| Formula | Symmetry | System | Functional | Remark | Result |
|---|---|---|---|---|---|
| monoclinic zirconium(IV) oxide | P21/c | C_O-C_O, charge -1, spin 1/2, on the O site with 4 Zr at a mean 2.21 Å and the O site with 3 Zr at a mean 2.09 Å, about C1 symmetry, nucleus: O with 3 Zr at 2.06 to 2.13 Å, 4.9 Å from the atom with the most spin | HSE06 | this charge is never the stable one | isotropic hyperfine parameter a for ¹⁷O -6.25 MHz; axial component of the ¹⁷O hyperfine tensor, (A∥ − A_iso)/2 -0.79 MHz; oxygen-17 quadrupole coupling constant (QCC) -1.00 MHz; EFG asymmetry parameter η 0.22; site spin magnetisation (Voronoi-cell integration) 0.005 electrons; PAW-sphere s spin population of the atom 0.001 electrons |
| wurtzite ZnO | P63mc | N on O's site next to S on O's site, charge 0, spin 1/2, about Cs symmetry, nucleus: O with 4 Zn at 1.96 to 1.98 Å, 6.26 Å from the atom with the most spin, mean of 2 alike | r2SCAN on HSE06 geometries | in a test radical the isotropic part was over 25% off the all-electron value | isotropic hyperfine parameter a for ¹⁷O -2.53 MHz; axial component of the ¹⁷O hyperfine tensor, (A∥ − A_iso)/2 -1.61 MHz |
| monoclinic hafnium(IV) oxide | - | C_O-Sn_Hf, charge +1, spin 1/2, on the O site with 3 Hf at a mean 2.08 Å, about C1 symmetry, nucleus: O with 2 Hf at 1.99 to 2.10 Å and 1 Sn at 2.06 Å, 2.8 Å from the atom with the most spin | DD-PBE0 on HSE06 geometries | this charge is never the stable one | isotropic hyperfine parameter a for ¹⁷O -7.13 MHz; axial component of the ¹⁷O hyperfine tensor, (A∥ − A_iso)/2 -3.39 MHz; oxygen-17 quadrupole coupling constant (QCC) -1.69 MHz; site spin magnetisation (Voronoi-cell integration) 0.019 electrons |
| β-gallium sesquioxide | - | Fe_Ga-Ge_Ga, charge 0, spin 2, on the Ga site with 4 O at a mean 1.84 Å and the Ga site with 6 O at a mean 2.00 Å, about C1 symmetry, nucleus: O with 3 Ga at 1.85 to 2.06 Å and 1 Fe at 2.09 Å, 2.09 Å from the atom with the most spin, mean of 2 alike | HSE06 | - | isotropic hyperfine parameter a for ¹⁷O -9.41 MHz; axial component of the ¹⁷O hyperfine tensor, (A∥ − A_iso)/2 -1.78 MHz; site spin magnetisation (Voronoi-cell integration) 0.041 electrons; PAW-sphere s spin population of the atom 0.004 electrons; site-projected net spin of p character (PAW sphere) 0.025 electrons |
| α-aluminum(III) oxide | - | Si_Al-Si_Al, charge +1, spin 1/2, about C1 symmetry, nucleus: O with 3 Al at 1.80 to 1.91 Å, 2.3 Å from the atom with the most spin | PBEsol on HSE06 geometries | this charge is never the stable one | isotropic hyperfine parameter a for ¹⁷O -89.4 MHz; axial component of the ¹⁷O hyperfine tensor, (A∥ − A_iso)/2 -10.8 MHz; oxygen-17 quadrupole coupling constant (QCC) 2.03 MHz; site spin magnetisation (Voronoi-cell integration) 0.082 electrons |
| magnesium monoxide | - | Li_Mg-N_O, charge -1, spin 1/2, about C4v symmetry, nucleus: O with 1 Li at 2.04 Å and 5 Mg at 2.04 to 2.08 Å, 4.27 Å from the atom with the most spin | HSE06 | - | isotropic hyperfine parameter a for ¹⁷O -0.45 MHz; axial component of the ¹⁷O hyperfine tensor, (A∥ − A_iso)/2 -0.29 MHz; oxygen-17 quadrupole coupling constant (QCC) 0.61 MHz; EFG asymmetry parameter η 0.00; site spin magnetisation (Voronoi-cell integration) 0.001 electrons; site-projected net spin of p character (PAW sphere) 0.001 electrons |
| tetragonal strontium titanium trioxide | I4/mcm | Tc_Ti, charge 0, spin 3/2, about C1 symmetry, nucleus: O with 1 Ti at 1.96 Å, 1 Tc at 1.97 Å and 3 Sr at 2.73 to 2.78 Å, 1.97 Å from the atom with the most spin, mean of 2 alike | HSE06 | some of the distortion may be the host's own | isotropic hyperfine parameter a for ¹⁷O -0.30 MHz; axial component of the ¹⁷O hyperfine tensor, (A∥ − A_iso)/2 2.75 MHz; oxygen-17 quadrupole coupling constant (QCC) -2.95 MHz; EFG asymmetry parameter η 0.01; site spin magnetisation (Voronoi-cell integration) 0.104 electrons; site-projected net spin of p character (PAW sphere) 0.057 electrons |
| ordered Hf0.5Zr0.5O2 | Pc | W_Hf-O_i, polar orthorhombic phase, Hf and Zr in alternate (001) planes, charge +1, spin 1/2, about C1 symmetry, nucleus: O with 1 W at 1.95 Å, 1 O at 1.97 Å and 2 Zr at 2.31 to 2.53 Å, part of the defect and with the most spin | DD-PBE0 on HSE06 geometries | this charge is never the stable one | isotropic hyperfine parameter a for ¹⁷O -45.9 MHz; axial component of the ¹⁷O hyperfine tensor, (A∥ − A_iso)/2 -96.3 MHz; oxygen-17 quadrupole coupling constant (QCC) -6.79 MHz; site spin magnetisation (Voronoi-cell integration) 0.587 electrons |